Calculated properties

| formula | space group | functional | result |
|---|---|---|---|
| Ag2Sr3Si4 | No. 12 | DFT-r2SCAN | spectral reflectance R(λ) at 450 nm 41 %; spectral reflectance R(λ) at 550 nm 36 %; spectral reflectance R(λ) at 633 nm 40 %; spectral reflectance R(λ) at 650 nm 40 % |
| HfPuBa2O6 | No. 148 | r²SCAN+U | shortest Hf–O distance 2.09 Å; shortest Pu–O distance 2.23 Å; shortest Ba–O distance 2.77 Å |
| CeNi4Cd | F-43m | DFT-r2SCAN | average QTAIM atomic volume of Ce 17.5 Å^3; average QTAIM atomic volume of Ni 13.0 Å^3; average QTAIM atomic volume of Cd 16.6 Å^3 |
| In7Ag5Ba | No. 44 | DFT-r2SCAN | interband ε2 at 3 eV 9.9; interband ε2 at 5 eV 2.9 |